Computed values

r2SCAN run on S_Cu substitution at the metastable configuration of the coincidence-site-lattice interface between Al-terminated θ-CuAl2(001) and Ta-terminated WC-type TaN(0001), one solute atom per 1.08 nm², matched at 3:15 surface cells, rotated by 15°, TaN strained by 0.1% and -3.7% (remark: not checked against measurements; an idealized interface, with no sites tried inside the TaN; the clean interface may be only metastable; a lower, rearranged form isn't counted; the host has moments that may be an artifact; the conductor would break within itself first; the fracture surfaces are metastable) finished: free-surface segregation energy from its most stable form, off the lattice sites beside an empty Cu site, in bulk CuAl2 (negative if bound) (solute on the CuAl2 fracture surface) = -2.58 eV